Computed values

At the r²SCAN+SOC level, La<sub>4</sub>Ni<sub>2</sub>Zn<sub>2</sub>BC [#139] (remark: doubtful: the cell and its end members may not have kept one structure) shows an excess enthalpy over a mechanical mixture of P4/mmm La<sub>2</sub>NiZnC and P4/mmm La<sub>2</sub>NiZnB of -10.52 meV atom⁻¹.